Calculations on Co$_{10}$Ge$_{3}$O$_{16}$ (No. 166) with r²SCAN+U yield a net magnetization of 0.41 μB/atom.
Calculations on Cu$_{5}$O$_{2}$(AsO$_{4}$)$_{2}$ (No. 2) with r2SCAN meta-GGA yield a net magnetization of 0.00 μB/atom.
Calculations on MgCoF$_{6}$ (No. 148) with r²SCAN+U yield a net magnetization of 0.00 μB/atom.
With r2SCAN meta-GGA, we obtain for Mn$_{2}$SiSe$_{4}$ (No. 62) a net magnetization of 0.00 μB/atom.
Calculations on Ti$_{5}$Se$_{4}$ (No. 87) with r2SCAN meta-GGA yield a net magnetization of 0.00 μB/atom.
With r²SCAN+U, we obtain for double perovskite CaFeTi$_{2}$O$_{6}$ a net magnetization of 0.40 μB/atom.
With r²SCAN+U, we obtain for brannerite-type UTi$_{2}$O$_{6}$ a net magnetization of 0.22 μB/atom.
Calculations on AgMnAs2O7 (C2) with r²SCAN+U yield a net magnetization of 0.00 μB/atom.
With r2SCAN meta-GGA, we obtain for SrMn$_{2}$P$_{2}$ (No. 139) a net magnetization of 0.00 μB/atom.
With r2SCAN meta-GGA, we obtain for BaNiS$_{2}$ (No. 129) a net magnetization of 0.00 μB/atom.
With r2SCAN meta-GGA, we obtain for LaCrSe$_{3}$ (No. 62) a net magnetization of 0.00 μB/atom.
Calculations on K$_{2}$NiF$_{4}$ (No. 139) with r²SCAN+U yield a net magnetization of 0.00 μB/atom.
With r²SCAN+U, we obtain for UB$_{4}$O$_{8}$ (No. 15) a net magnetization of 0.15 μB/atom.
With r2SCAN meta-GGA, we obtain for BaGdZn$_{3}$GaO$_{7}$ (No. 186) a net magnetization of 0.54 μB/atom.
With r2SCAN meta-GGA, we obtain for La2Co2O3Se2 (I4/mmm) a net magnetization of 0.00 μB/atom.
Calculations on Ba$_{3}$SrIr$_{2}$O$_{9}$ (No. 15) with r2SCAN meta-GGA yield a net magnetization of 0.00 μB/atom.